First-principles data

Bi5SbSe2Te7 (space group No. 156) by HSEsol => calculated direct band gap 0.328 eV
Hf2N2O (space group C2/c) by r2SCAN => volume 12 Å³ per atom